Calculations on CaNiGeH (#129) with r2SCAN yield a dip position in the reflection spectrum of 480 nm and a reflectance at the local minimum of the reflection spectrum of 31 %.
With r2SCAN, we obtain for SrAg2Ga3 (#63) a dip position in the reflection spectrum of 700 nm and a reflectance at the local minimum of the reflection spectrum of 60 %.
Calculations on Zr4Sn2CN (P-3m1) with r2SCAN yield a dip position in the reflection spectrum of 620 nm and a reflectance at the local minimum of the reflection spectrum of 46 %.
With r2SCAN, we obtain for La4IrAg3 (P4/mmm) a dip position in the reflection spectrum of 630 nm and a reflectance at the local minimum of the reflection spectrum of 43 %.
Calculations on Nb3Sb2S6 (#193) with r2SCAN yield a dip position in the reflection spectrum of 520 nm and a reflectance at the local minimum of the reflection spectrum of 36 %.
With r2SCAN, we obtain for Cr2CoRh (Pmmm) a dip position in the reflection spectrum of 650 nm and a reflectance at the local minimum of the reflection spectrum of 51 %.
Calculations on BaSrIn2 (P4/mmm) with r2SCAN yield a dip position in the reflection spectrum of 630 nm and a reflectance at the local minimum of the reflection spectrum of 55 %.
With r2SCAN, we obtain for Y3Mg3PtSi2 (#189) a dip position in the reflection spectrum of 520 nm and a reflectance at the local minimum of the reflection spectrum of 43 %.
With r2SCAN, we obtain for Mg6Zn5In (#10) a dip position in the reflection spectrum of 540 nm and a reflectance at the local minimum of the reflection spectrum of 74 %.
With r2SCAN, we obtain for Hf3Ti3CoAs2 (#189) a dip position in the reflection spectrum of 440 nm and a reflectance at the local minimum of the reflection spectrum of 43 %.
Calculations on CaRhAlSi2 (#119) with r2SCAN yield a dip position in the reflection spectrum of 700 nm and a reflectance at the local minimum of the reflection spectrum of 41 %.
Calculations on Ca2Rh2O7 (#227) with r2SCAN yield a dip position in the reflection spectrum of 580 nm and a reflectance at the local minimum of the reflection spectrum of 11 %.